First-principles data

PBEsol predicts that V3C (Pnma) has a formation energy of -0.39 eV/atom.
HSE06 gives the monoclinic Pd₃Au₈ (001) surface (C2/m, no. 12) (9.9 Å thick) a work function of 5.09 eV.
rMS-RPBEl predicts that Ru at the Rh position in cubic TaMn₄Rh (F-43m, no. 216) (1/4 substitution) (remark: doubtful: the average over energy may be far from the value at the Fermi level itself, and can even change the other way) has a density of states within about 0.4 eV of the Fermi level of 1.120 states/eV per atom.
LDA gives neutral interstitial He in orthorhombic RbC (Pnma, no. 62) (32-atom cell, Rb-rich growth conditions) (remark: doubtful: it includes the strain energy of another functional's geometry) a formation energy of 0.12 eV.
r2SCAN gives a neutral La vacancy (14-fold site) in La4Sn2O (P21/m) (28-atom cell) a mean outward shift of the defect site's first shell of neighbours of 0.116 Å and a largest shift of a host atom of 0.274 Å.
r2SCAN predicts that Mg at the Ti position in orthorhombic TiNi₂Cu (Pmmn, no. 59) (1/8 substitution) has a lattice constant a of 4.181 Å, a lattice constant b of 5.162 Å, a lattice constant c of 4.387 Å, a mean distance from the doped site to its 12 nearest neighbours of 2.587 Å and a change in volume per atom of 0.332 %.
PET-MAD-S 1.6 (machine-learned potential) gives the trigonal CsHgBiF₆ (11-20) surface (P312, no. 149) (9.4 Å thick) a surface energy of 0.21 J/m2.
LDA predicts that a (10-10) thin film of MgSc₃In₂ (approx. thickness: 9 Å, orientation: {211} (parent cubic basis), substitution: Ga for outermost In) has a density of states within about 0.2 eV of the Fermi level of 1.087 states/eV per atom.
OFR2 gives cubic VCo (Pm-3m, no. 221) a density of states within about 0.4 eV of the Fermi level of 0.885 states/eV per atom, a spin polarisation near the Fermi level of 70.70 % and a largest spin moment on one atom of 1.290 μB.
r2SCAN predicts that a neutral vacant Ni site (site 4 of 4) in tetragonal Cr₂Ni₉Sn (P4/mmm, no. 123) (pure-element reservoirs, 48-atom supercell) has a formation energy of 1.31 eV.
TASK gives a sheet of Mg2Ga2S5 (P-3m1) (2 layers) an ionization energy of 5.84 eV.
r2SCAN gives orthorhombic Cd₈SSe₂Te₅ (Pmm2, no. 25) a lattice constant a of 4.511 Å, a lattice constant b of 18.12 Å and a lattice constant c of 6.318 Å.